First-principles data

Within PBE, Li$_2$NbSbO$_6$ [R-3, No. 148] is found to have a cell parameter a of 5.195 Å and a length of lattice vector c of 13.85 Å.
CoAl$_6$(100) surface [I4/mmm, No. 139] (5.6 Å film) was studied in PBEsol, where its work function φ equals 4.2 eV.
A slab model of the (001) surface of silver chloride (AgCl) (about 11 Å thick, with Na for the outermost Ag) was studied in PBEsol, where its ionisation energy equals 4.6 eV.
Within PBE, IrNiSi$_2$(010) surface [Pmc2$_1$, No. 26] (12.0 Å film) is found to have a work function φ of 4.7 eV.
cotunnite-type barium hydride(100) surface (13.3 Å film) was studied in HSE06@PBE, where its electron affinity equals 1.6 eV.
Within PBEsol, ordered SnS$_{1.25}$Te$_{0.75}$ [Cm, No. 8] is found to have an average distance from Te to its 3 nearest neighbors of 2.942 Å.
ZrPtGe(110) surface [F-43m, No. 216] (6.5 Å film) was studied in PBEsol, where its surface energy γ equals 2.1 J/m2.
Within PBEsol, neutral hydrogen in an interstitial position in B2 ZrRu (32-atom cell) is found to have a largest displacement magnitude among host-lattice atoms of 0.120 Å.
Ti$_3$CN$_2$ [P-3m1, No. 164] was studied in PBEsol, where its DOS near E$_F$ (about ±0.4 eV) equals 0.370 states/eV per atom.
The (100) surface of PbGeSSe [Pmn21] (10.2 Å film) was studied in PBEsol, where its electron affinity equals 4.0 eV.
A two-dimensional (2D) nanosheet of Sn$_3$SeS$_5$ was studied in MACE-MPA-0 (machine-learned potential) (remark: doubtful: the cell and its end members may not have kept one structure), where its mixing enthalpy ΔH$_{mix}$ with respect to SnSe$_2$ and SnS$_2$ in the same 2D structure equals 0.707 meV per atom.
A slab model of the (001) surface of CoPtNi (about 13 Å thick ({0001} on the underlying hexagonal axes), with Au for the outermost Pt) was studied in PBEsol, where its DOS near E$_F$ (about ±0.2 eV) equals 1.311 states/eV per atom, its spin polarization near the Fermi level equals -72.53 % and its largest on-site spin moment equals 1.846 μ_B.
Within WC, the (110) surface of aluminum arsenide (AlAs) (8.0 Å film) is found to have an ionisation energy of 5.4 eV. Experimentally, AlAs (F-43m) has an ionisation energy of 6 eV.
Within MS2, Ba$_2$P(10-11) surface [R-3m, No. 166] (3.9 Å film) is found to have a work function φ of 2.4 eV.
ScInAl$_2$O$_6$ [R3, No. 146] was studied in vdW-DF-cx, where its volume equals 10 Å^3/atom.
β-nickel hydride(001) surface (11.2 Å film) was studied in PBE, where its surface energy γ equals 1.2 J/m2.
A neutral indium monovacancy (site 2 of 3) in ordered In$_{0.75}$Ga$_{0.25}$P [R3m, No. 160] (32-atom cell) was studied in PBEsol, where its average outward displacement of the defect's nearest neighbors equals -0.196 Å and its largest displacement magnitude among host-lattice atoms equals 0.255 Å.
The (110) surface of CsKF2 [P4/mmm] (8.8 Å film) was studied in RPBE, where its ionisation energy equals 5.1 eV.
Within PBEsol, Y$_2$FeCo$_3$B$_4$ [C222, No. 21] is found to have a DOS near E$_F$ (about ±0.4 eV) of 0.436 states/eV per atom and an alloy formation enthalpy from the I4/mmm parent compounds YCo$_2$B$_2$ and YFe$_2$B$_2$ of -6.246 meV per atom.
A neutral O interstitial in Nb5Sb4 [I4/m] (27-atom cell) was studied in PBE, where its largest displacement magnitude among host-lattice atoms equals 0.277 Å.
Within PBE+D3, the (11-20) surface of SnPbGe2 [P3m1] (6.7 Å film) is found to have a surface energy γ of 0.6 J/m2.
The (11-20) surface of wurtzite AlP [P63mc] (11.6 Å film) was studied in PBEsol, where its surface energy γ equals 0.9 J/m2.
Bismuth substituting for tungsten in ordered W$_{0.5}$Mo$_{0.5}$O$_2$ [P-6m2, No. 187] (1 in 4) was studied in PBE+D3(BJ) (remark: doubtful), where its total magnetization of the cell equals 0.318 μ_B and its largest on-site spin moment equals 0.032 μ_B.
Within LDA, vanadium(III) oxychloride (VOCl) [Pmmn, No. 59] is found to have a computed band-gap energy of 0.0 eV. In experiments on VOCl (Pmmn), the band gap is 2.0 eV (bulk).